First-principles data

PET-MAD-S 1.6 (machine-learned potential) run on bct tin (I4/mmm, #139), neutral lattice vacancy, 32-site supercell, all Δμ = 0 relative to the elemental phases finished: energy of formation = 0.28 eV; vs measured: Sn (I41/amd): vacancy formation energy = 0.51 eV (assignment to single vacancy uncertain)
SevenNet-0+D3(BJ) (machine-learned potential) run on AlInO3 (P6_3/mmc, #194), neutral missing O atom (3-fold site), 30-site supercell, all Δμ = 0 relative to the elemental phases finished: energy of formation = 6.68 eV
DFT (LDA) run on Al2Ga2N3P (Pmm2, #25), neutral missing N atom (site 2 of 3), 32-site supercell, all Δμ = 0 relative to the elemental phases finished: energy of formation = 4.14 eV
DFT (PBE) run on MoSi6W2 (C222, #21), neutral missing W atom, 36-site supercell, all Δμ = 0 relative to the elemental phases (remark: doubtful: it includes the strain energy of another functional's geometry) finished: energy of formation = 2.06 eV
SevenNet-l3i5 (machine-learned potential) run on Hf3O8Zr (Amm2, #38), neutral missing O atom (site 2 of 6), 24-site supercell, all Δμ = 0 relative to the elemental phases finished: energy of formation = 6.44 eV
PBE+D3(BJ) run on 1T-hafnium disulfide, neutral S self-interstitial, 27-atom supercell at -1% equibiaxial strain parallel to (0001), Hf-rich growth conditions finished: energy of formation = 4.30 eV
MACE-MPA-0 (machine-learned potential) run on SeTe7W4 (Pm, #6), neutral Te-on-W antisite (site 2 of 4), 24-site supercell, all Δμ = 0 relative to the elemental phases (remark: doubtful: it includes the strain energy of another functional's geometry) finished: energy of formation = 2.74 eV
DFT (r2SCAN) run on Ge2SeTe (Cm), neutral Se-on-Te antisite (site 1 of 3), 36-atom cell, from the pure elements finished: energy of formation = -0.31 eV
DFT (r2SCAN) run on NaSnSb (P63mc), neutral Sn-on-Na antisite, 24-atom cell, from the pure elements finished: energy of formation = 1.88 eV
DFT (PBE) run on MgO2Zn (R-3m, #166), neutral missing O atom, 28-site supercell, all Δμ = 0 relative to the elemental phases finished: energy of formation = 4.86 eV
MACE-MPA-0+D3(BJ) (machine-learned potential) run on SnGeSi4N8 (Pm), neutral N vacancy (site 1 of 8), 28-atom cell, from the pure elements finished: energy of formation = 2.02 eV
PET-OMAD-S (machine-learned potential) run on TiMoSe2Te2 (P3m1), neutral Ti vacancy, 24-atom cell, from the pure elements (remark: doubtful: it includes the strain energy of another functional's geometry) finished: energy of formation = 3.20 eV
PET-OMAD-S (machine-learned potential) run on antiperovskite AlCTi3, neutral missing C atom, 35-site supercell, all Δμ = 0 relative to the elemental phases finished: energy of formation = 2.37 eV
DFT (PBE) run on HfZrNbN3 (Imm2), neutral Nb vacancy, 30-atom cell, from the pure elements finished: energy of formation = 0.74 eV
DFT (PBEsol) run on N3Sc2Y (P-3m1, #164), neutral missing Y atom, 24-site supercell, all Δμ = 0 relative to the elemental phases finished: energy of formation = 8.69 eV
PBE+D3(BJ) run on BiCa6Cl6P (P4/mmm, #123), neutral missing Cl atom (site 2 of 3), 28-site supercell, all Δμ = 0 relative to the elemental phases (remark: doubtful: it includes the strain energy of another functional's geometry) finished: energy of formation = 4.90 eV